amorphous InGaZnO4 (a-InGaZnO4), O atom (neighbours Ga at 1.88 Å (which has 4 O), Ga at 1.97 Å (5 O), Zn at 2.05 Å (4 O), Zn at 2.07 Å (4 O)), pristine, quenched model 4, 1 eV broadening, energies calibrated against the measured ZnO peak by r²SCAN with a full core hole (remark: not checked against measurements; a learned potential made the glass) => oxygen K-edge photoabsorption cross section at peak 1 of 2 1.47 Mb, oxygen K-edge photoabsorption cross section at peak 2 of 2 0.59 Mb
amorphous oxide with a metal composition of In:Ga:Zn = 1:1:4, O atom (neighbours Zn at 1.86 Å (which has 4 O), Zn at 1.89 Å (4 O), In at 2.08 Å (5 O)), pristine, quenched model 4, 1 eV broadening, energies calibrated against the measured ZnO peak by LAK with a full core hole on r²SCAN geometries (remark: not checked against measurements; a learned potential made the glass) => oxygen K-edge photoabsorption cross section at peak 1 of 3 0.83 Mb, oxygen K-edge photoabsorption cross section at peak 2 of 3 0.85 Mb, O K-edge absorption cross section at the 3rd of 3 peaks 0.35 Mb